At the r²SCAN+rVV10 level, a C atom (in C6H20AlN3; bonded to 3 H and N; C-N 1.48 Å; one of 5 alike) of reacted Al(NMe2)3 (turned into C6H20AlN3 (with H2 from the slab, on O)) on α-quartz SiO2(0001) with a geminal silanol density of 9.7 nm⁻² (at a coverage of 0.70/nm²) (remark: other products may be lower) shows a C–H bond length of 1.09 Å and a vertical offset Δz from the highest non-H atom of the pre-adsorption surface of 2.1 Å.